[r2SCAN, against HSE06's band edges] tetragonal cuprous aluminum chloride in I-4, interstitial H (H(i)) (remark: relaxed again to a volume 11% smaller than its try's): donor ionization energy ΔE_D from the conduction band edge = 3.34 eV, acceptor ionisation energy (E_A − E_V) = 2.22 eV, ionization energy of the deepest defect level, measured from the nearer band edge = 2.22 eV, formation energy of H_i⁺ at the VBM = 0.75 eV
[r2SCAN, against HSE06's band edges] ferroelectric LiNbO3 in R3c, interstitial H: donor ionization energy ΔE_D from the conduction band edge = 0.71 eV, ionization energy of the deepest defect level, measured from the nearer band edge = 0.71 eV, ΔE_form(H_i, q = +1, E_F = E_VBM) for a H2 gas reservoir = -2.62 eV